| formula | symmetry | case | functional | result | experimental value |
|---|---|---|---|---|---|
| rhombohedral Zn₂SiO₄ | R-3 | - | HSE06 | calculated band gap 4.83 eV | band gap 5.4 eV (willemite) |
| trigonal Mo₄Nb₃Ti₂ | P-3m1 | - | r2SCAN | ΔE_f -0.10 eV atom⁻¹ | - |
| tetragonal AlMg₂CuTe₄ | I-42m | - | ensemble Monte Carlo (on r²SCAN's valleys corrected by HSE06) | drop in electron drift velocity from its peak to its value at twice the peak field 13 %; maximum electron drift velocity 1.03 10⁷ cm/s; E-field to attain 90% of max. electron velocity 19 kV/cm; μ_e along the field (Monte Carlo) 770 cm² V⁻¹ s⁻¹; average energy per electron in an electric field of 20 kV/cm 0.086 eV; mean electron velocity over the first 50 nm of travel (E = 20 kV/cm) 0.87 10⁷ cm/s | - |
| MgBe2As2 | P-3m1 | temperature: 300, grain: 20, mass of: Be, mass: 24.3 | Boltzmann equation in r²SCAN, with Be's mass set to 24.3 | relative coherence contribution to the lattice thermal conductivity at room temperature (BTE, r2SCAN, one element's mass changed) 2.32 %; four-phonon contribution to the total scattering rate of heat-carrying phonons at room temperature with one element's mass modified (BTE, r2SCAN) 8.9 %; mean free path Λ_50 at which the normalized cumulative κ_lat reaches 0.5 (r²SCAN BTE, one element's mass modified, T = 300 K) 18.0 nm; κ_ph,a (300 K, r2SCAN BTE, modified mass for one atomic species) 9.33 W/mK; b-axis lattice thermal conductivity at room temperature (BTE, r2SCAN) with the atomic mass of one element changed 9.33 W/mK; r²SCAN Boltzmann transport lattice thermal conductivity κ_lat along c at room temperature with an artificial mass for one element 5.53 W/mK | - |
| monoclinic Gd₂Si₂O₇ | P2₁/c | - | time-dependent r²SCAN | main peak position of the TDDFT energy-loss function 34.6 eV | - |
| cubic Y₄As₃ | I-43d | - | r²SCAN+D4 | ΔE_f -1.47 eV atom⁻¹ | - |
| beta-Ca₂SiO₄ | P2₁/c | temperature: 300 | r2SCAN | κ_L along the highest-κ direction at room temperature (r2SCAN, BTE) 3.37 W/mK; average LTC at room temperature excluding isotope scattering, from r2SCAN Boltzmann transport calculations 2.90 W/mK; 4-phonon to total scattering rate ratio for heat-carrying modes (phonon BTE, r2SCAN, 300 K) 12.2 %; thermal-conductivity-weighted median phonon mean free path at room temperature from r2SCAN BTE calculations 12.4 nm; r2SCAN-BTE κ_l ∥ a at room temperature 2.62 W/mK; BTE-calculated b-direction phonon thermal conductivity κ_ph at room temperature in r2SCAN 3.37 W/mK | - |
| monoclinic HgCsI₃ | C2/m | - | r²SCAN+rVV10, averaged at 300 K | mean hole effective mass m_h* 1.12 m_0 | - |